Computed values

crystal  space group  functional  interband ε2 (3 eV)  interband ε2 (5 eV)
CuMg4Li3  P4/mmm  DFT-r2SCAN  5.7  1.3